gas-phase dissociative electron attachment e⁻ + RhCp(chd) → RhCp⁻ + chd, chd: 1,3-cyclohexadiene
functional: r²SCAN-D4//ωB97X-D3(BJ)
remark: not checked against measurements
thermodynamic energy threshold E$_{thr}$ at 0 K: 2.81 eV

gaseous AuI2, name: gold diiodide
functional: CCSD(T)//ωB97X-D3(BJ)
remark: not checked against measurements; a ground state's spin is unsure
adiabatic ionization potential: 8.76 eV

SiBr$_{3}$ adsorbed on the Si-terminated (112) surface of tetragonal MoSi$_{2}$
functional: RPBE//rev-vdW-DF2
remark: the same calculation in rev-vdW-DF2 missed its lab check
formation energy referenced to gas-phase HBr, SiH$_{4}$ and H$_{2}$: -2.60 eV

amorphous SiBCN with 8% H (modelled as Si28B24N54C8H10), reaction B-C + H2O → B-OH + H-C of one molecule with one B-C bond, mean over 3 typical bonds
functional: r²SCAN+rVV10
remark: this method missed its lab check on reaction energies; the glass is a bond-switching model; this glass's gap and easiest reactions may be those of defects; many such bonds gave no path
energy of reaction from the separated gas molecule and glass, negative when energetically favored: -0.29 eV